Simulation summary

## CaSiN2 (I-42d)
hybrid DFT (HSE06) results
theoretical bandgap energy: 5.40 eV
observed: CaSiN2 (orthorhombic, Pbca): optical gap 4.16 eV (approximate value, diffuse reflection spectrum)

## Ga4Se3S2 (C2/m, no. 12)
DFT (LDA) results
theoretical bandgap energy: 0.00 eV

## RhCu7 (P4/mmm, no. 123)
r2SCAN+SOC results
mean atomic volume: 11.8 Å^3/atom

## TiMo2SiC4 (P3m1, no. 156)
LDA+SOC results
remark: doubtful: it includes the strain energy of another functional's geometry
formation energy per atom: 0.21 eV/atom

## FePdCu2 (P4mm)
hybrid DFT (HSE06) results
net magnetic moment μ: 0.88 μB/atom

## HfZrTi2N4 (I4/mmm, no. 139)
DFT (LDA) results
DOS within ~0.2 eV of E_F: 0.399 states/eV per atom

## HfSeTe (P3m1, no. 156), [11-20] axis strained uniaxially by +2.4%
optB88-vdW results
theoretical bandgap energy: 0.00 eV

## Fe5Al4Si (P4/mmm, no. 123), biaxially strained by -3% in the (110) plane
DFT-PBEsol results
mean atomic volume: 10.7 Å^3/atom

## WRhO4 (Cmmm, no. 65), using the WCrO4 cell parameters
DFT-PBEsol results
average distance from each atom to its closest neighbor: 1.929 Å
average Rh-site bond length (6 nearest neighbors): 1.971 Å

## WMo2S5Te (P3m1, no. 156)
SevenNet-l3i5+D3(BJ) (machine-learned potential) results
formation energy per atom: -0.84 eV/atom

## Ga3PAs2 (P3m1), +0.5% uniaxial strain along [0001]
DFT (r2SCAN) results
mean transverse normal strain: -0.083 %

## Ba2H3Br (P-3m1, no. 164)
HSE06+BSE results
refractive index at λ = 589 nm from the Bethe–Salpeter equation: 2.264

## MgAg2Al2 (C2/m), +3.6% biaxial strain in the (001) plane, other dimensions held
DFT (LDA) results
DOS within ~0.2 eV of E_F: 0.259 states/eV per atom
average in-plane stress (σ_xx + σ_yy)/2 (tensile > 0): 7.481 GPa

## Ca2AlNbO6 (I4/m, no. 87), using the Sr2AlNbO6 cell parameters
DFT-PBEsol results
remark: without LO-TO splitting
top zone-centre optical mode: 788 cm⁻¹

## Tl2PbICl3 (Cm, no. 8)
DFT (r2SCAN) results
remark: doubtful: it relaxed to a cell whose proportions differ from the given one's by over 8%
hole conductivity effective mass (directional harmonic mean): 1.453 mₑ
highest zone-center phonon frequency of the computed cell: 186.4 cm⁻¹

## Ag2CuAsTe4 (I-4, no. 82), biaxially strained by -1% in the (110) plane
DFT (LDA) results
mean atomic volume: 28.4 Å^3/atom

## V3IrPt2 (C2/m, no. 12)
DFT-PBEsol results
remark: without LO-TO splitting
top zone-centre optical mode: 260 cm⁻¹

## Ca2VN3 (C2/c)
hybrid DFT (HSE06) results
mean atomic volume: 14.2 Å^3/atom

## Ti4AuInC2 (P-6m2)
hybrid DFT (HSE06) results
formation energy per atom: -0.77 eV/atom

## MgFeO4 (Pnc2), on the lattice of MgRuO4
MACE-MPA-0 (machine-learned potential) results
remark: without LO-TO splitting
top zone-centre optical mode: 469 cm⁻¹

## AlB2PAs2 (Imm2), +3.6% uniaxial strain along [010], other dimensions held
hybrid DFT (HSE06) results
theoretical bandgap energy: 1.27 eV

## Ti2Rh2AsP (P-4m2, no. 115)
DD-RSH-CAM results
theoretical bandgap energy: 1.51 eV

## CuNi2Co3 (P4/mmm, no. 123), using the PtNi2Co3 cell parameters
hybrid DFT (HSE06) results
remark: doubtful: the cell isn't fully relaxed
net magnetic moment μ: 1.30 μB/atom

## InGaAl3P5 (Imm2)
r2SCAN+D3(BJ)-ATM results
remark: without LO-TO splitting
top zone-centre optical mode: 475 cm⁻¹

## MnW5Si2 (P-4m2, no. 115)
DFT (r2SCAN) results
S-wave velocity of the polycrystalline material: 3.118 km s⁻¹
Debye temperature Θ_D from the average sound velocity: 427.1 K

## AlGaSb2O8 (P2, no. 3), biaxially strained by +1% in the (001) plane, cell otherwise fixed
DFT-PBEsol results
low-frequency dielectric constant: 13.2

## NdRuSi3 (I4mm, no. 107)
SevenNet-0 (machine-learned potential) results
formation energy per atom: -0.72 eV/atom

## PdAg (P-6m2, no. 187)
SevenNet-0 (machine-learned potential) results
formation energy per atom: -0.04 eV/atom

## SrSO4 (I4_1/amd, no. 141)
DFT (r2SCAN) results
B_0: 72 GPa
observed: SrSO4 (celestite, Pnma): bulk modulus 82.5 GPa

## anatase-type ZrO2, biaxially strained by +1.2% in the (110) plane
DFT-PBEsol results
elastic strain energy: 1.988 meV atom⁻¹
average in-plane stress (σ_xx + σ_yy)/2 (tensile > 0): 2.010 GPa

## Ir2CoAl3 (P-3m1, no. 164)
DFT (r2SCAN) results
mean atomic volume: 12.8 Å^3/atom

## Li2BaTe2 (I4/mmm, no. 139)
DD-r2SCANH results
theoretical E_g (direct): 2.405 eV